r²SCAN+rVV10//rev-vdW-DF2 run on Pt₂Si [No. 139], (301) slab, outer planes as cut: Pt/Pt/Si/Pt at depths of 0.0/0.6/1.0/1.3 Å, axes: 4.0 × 4.0 × 6.0 Å (remark: not checked against measurements) finished: surface energy (at mid-range chemical potentials) = 2.46 J/m²
rev-vdW-DF2 run on chain-C6 adsorbed on Si-terminated Mo3Si(110), chain-C6: a chain of bare carbon atoms finished: net Bader charge of the adsorbate = -4.88 e, adsorption-induced work function shift Δφ for a surface area of 1.35 nm² per adsorbate = 0.10 eV, upper end of the adsorbate's harmonic vibrational spectrum = 1267 cm^-1
r2SCAN run on Al₂Cu [No. 140], Alᵢ, most stable open-site configuration found, dumbbells excluded finished: relaxation volume V_rel calculated with a supercell of 96 lattice sites = 25.7 Å³
LC-ωPBE-D3(BJ)/SMD//B3LYP-D4 run on the aqueous cleavage of the Si-Si bond of SiH(GeH3)2-SiH3 (a cluster model of SiGe) by F⁻, 3 further explicit waters, etchant at 1 mol/L, associative path (remark: this method missed its lab check; the vibrations don't confirm a saddle) finished: Gibbs free energy of the first transition state (Si-F bond formation) relative to the separated reactants at 25 °C = 69.3 kJ/mol
PBEsol on HSE06 geometries run on Al2O3 on Si(001), mean line of the regular Al atoms inside the amorphous Al2O3 in a stack (remark: one small model of the interface; the frozen core made Al's shifts 12% off in test molecules) finished: standard deviation of the site-resolved initial-state Al 2p XPS shifts = 0.45 eV
r²SCAN-D4//ωB97X-D3(BJ) run on the gas-phase dissociative ionization e⁻ + CuCl(py) → Cu(py)⁺ + Cl + 2 e⁻, py: pyridine (remark: not checked against measurements) finished: 0 K thermochemical threshold energy = 10.80 eV
r2SCAN run on one additional H atom incorporated in an amorphous Pd₇₈Cu₆Si₁₆ matrix, top of the lowest-barrier long-range migration path in one cell, palladium neighbors at 1.66, 1.72 and 1.74 Å (remark: a learned potential made the glass) finished: imaginary vibrational frequency of H in the fixed host (lowest of three modes) = 469 cm⁻¹, second-highest of the three vibrational frequencies of H in the frozen host = 1219 cm^-1, hydrogen vibrational wavenumber in the fixed host (highest of three modes) = 1602 cm^-1
r²SCAN ΔSCF run on HfO₂ (monoclinic, (010) orientation) between TiN(001) electrode layers, added C atom (bonded to 1 Ti at 2.03 Å and 3 Hf at 2.06 to 2.44 Å; 2.2 Å into the monoclinic HfO2(010) from the electrode's outer plane) at C on O's site (2.2 Å into the monoclinic HfO2(010) from the electrode's outer plane) in a stack (remark: atoms' shifts narrowly missed their lab check; one small model of the interface; the stack has a lower, rebuilt form; includes a wider rearrangement of the stack; the oxide's binding energies are probably too high) finished: C 1s binding energy relative to the Fermi level, calibrated to one measured line = 281.29 eV
r2SCAN run on Si [No. 227], ordered C-for-Si substitution (1 per 8 Si sites), Si₇C (P-43m), uncharged cell, stretched in the [111] direction with all other strains free to relax (remark: on a k-mesh that may miss the band edges) finished: calculated E_LUMO − E_HOMO at tensile strain ε = 11.8% (0 in case of carrier doping by the impurity) = 0.00 eV, calculated E_LUMO − E_HOMO at tensile strain ε = 12.5% (0 in case of carrier doping by the impurity) = 0.00 eV, calculated E_LUMO − E_HOMO at tensile strain ε = 13.1% (0 in case of carrier doping by the impurity) = 0.00 eV, calculated E_LUMO − E_HOMO at tensile strain ε = 13.8% (0 in case of carrier doping by the impurity) = 0.00 eV, calculated E_LUMO − E_HOMO at tensile strain ε = 15% (0 in case of carrier doping by the impurity) = 0.00 eV
rev-vdW-DF2 run on AlH₂(CH₃) on Al/Sc-terminated Al₃Sc(111) (remark: some starts fell apart, so it may be short-lived) finished: ΔZPE of adsorption = 0.04 eV, net Bader charge of the adsorbate = -0.84 e, adsorption-induced work function shift Δφ for a surface area of 1.16 nm² per adsorbate = -0.19 eV, upper end of the adsorbate's harmonic vibrational spectrum = 3026 cm^-1
r²SCAN ΔSCF run on α-Al2O3 [R-3c], Hf on Al's site, charge -1, atom: Al with 3 O at 1.81 Å, 2.7 Å from the defect (remark: such values missed their lab check, which had only other elements) finished: Al 2p core-level shift (CLS) referenced to the ideal bulk crystal = -2.01 eV, Al 2p BE shift due to initial-state effects, relative to the perfect lattice = -1.52 eV, screening contribution to the Al 2p binding-energy shift with respect to the pristine crystal = -0.49 eV
r2SCAN run on amorphous InGaZnO₄, O atom (bonded to 1 Ga and 2 Zn; to 2 Ga and 2 Zn without the defect; 3.92 Å from the defect) at an O vacancy holding one H (charge -1; as H on metal; the missing O was bonded to 1 In, 2 Ga and 1 Zn; nearest metals Ga at 1.8 Å, Ga at 2.1 Å, In at 2.3 Å, Zn at 2.4 Å and In at 3.7 Å) (remark: such values missed their lab check; a learned potential made the glass; metals trap two of the electrons, and in HSE06 such forms are almost never as stable as charge +1) finished: ¹⁷O quadrupolar coupling constant C_Q = 3.81 MHz, η (EFG) = 0.84
rev-vdW-DF2 run on reaction of adsorbed Ti(CH₃)F₃ with adsorbed H to form adsorbed TiF₃ and adsorbed CH₄ on the Al-terminated (110) facet of Al₃Ti (remark: this method missed its lab check) finished: Ea relative to separately adsorbed reactants = 0.92 eV
LAK on r²SCAN geometries run on amorphous In-Ga-Zn oxide (In:Ga:Zn = 10:1:1), O atom (bonded to 5 In; to 4 In without the defect; 3.07 Å from the defect) at an O vacancy (charge 0; the missing O was bonded to 3 In; nearest metals In at 1.3 Å, In at 1.9 Å, In at 2.5 Å, In at 3.6 Å and In at 3.6 Å) (remark: such values missed their lab check; a learned potential made the glass; includes a lasting rearrangement of the glass) finished: ¹⁷O quadrupolar coupling constant C_Q = -1.25 MHz
transition-state theory on optB88-vdW//r²SCAN+rVV10 run on a-SiO₂ (4.1 OH/nm²), reaction AsH3 → AsH2* + H* (with the H going to the surface's O, opening one of the surface's Si-O bonds), 1.45 nm² supercell, gas pressure 10 Pa (remark: r2SCAN+rVV10 missed its lab check on sticking probabilities; one patch of a glass that a learned potential made; the slab has a lower form) finished: Arrhenius activation energy Ea with the adsorbed state as initial state, T = 250 °C = 2.20 eV, log10 k_fwd (k_fwd in s⁻¹, adsorbed reactant) at 250 °C = -9.2, log10 of the backward rate constant (s⁻¹) at 250 °C = 2.4, log10(forward TOF / s⁻¹) at 250 °C, without the back reaction = -15.8
PBE0-D3(BJ) run on gas-phase reaction SnI2 → SnI + I finished: initial-state Sn-I bond length for the ligand that is lost = 2.729 angstrom, overall Wiberg-Mayer bond order between the leaving ligand and the rest of the complex = 1.11, relaxed stretching force constant of the bond being broken = 133 N/m, Σq_Bader over the atoms of the leaving ligand, reactant state = -0.46 e, electronic dissociation energy to unrelaxed fragments = 304 kJ/mol